Computed values

MoTiS₄ (P3̄m1), (0001) plane strained biaxially by +3%, remaining dimensions unchanged by PBE+D3(BJ) => ΔE vs. the undeformed cell 21.97 meV/atom, average in-plane stress (tensile positive) 6.598 GPa
1T-HfSe2 (P-3m1), -0.8% uniaxial strain along [11-20] by LDA => ΔE vs. the undeformed cell 0.620 meV/atom, σ (uniaxial, tension positive) -0.933 GPa
KCO₂ (Pbam), applied [010]–[001] shear of +4.5% by revPBE => ΔE vs. the undeformed cell 0.188 meV/atom, shear component of the stress tensor 0.088 GPa
Ni₃GeSi₂ (Pm), -2% uniaxial strain parallel to [001] by LDA (remark: doubtful: the k-mesh, or the interpolation on it, may be too coarse) => ΔE vs. the undeformed cell 0.883 meV/atom, σ (uniaxial, tension positive) 0.440 GPa
Ge3Si5 (Amm2), +1% biaxial strain in the (100) plane by GFN1-xTB (tight binding) => ΔE vs. the undeformed cell 2.157 meV/atom, average in-plane stress (tensile positive) 1.495 GPa
WVSe₂Te₂, 2D form, ε_xx = +6%, other strain components zero, x ∥ shortest lattice vector by PET-MAD-S 1.6 (machine-learned potential) => ΔE vs. the undeformed cell 24.62 meV/atom, σ_2D (uniaxial, tensile positive) 3.628 N/m
InBP₂ (R3m), (101̄0) plane strained biaxially by +3%, remaining dimensions unchanged by PET-OMat-S (machine-learned potential) => ΔE vs. the undeformed cell 20.88 meV/atom, average in-plane stress (tensile positive) 5.739 GPa
HFeSe₂ (Pnnm), (001) plane strained biaxially by +1% by PET-OMat-S (machine-learned potential) => ΔE vs. the undeformed cell 1.918 meV/atom, average in-plane stress (tensile positive) 2.102 GPa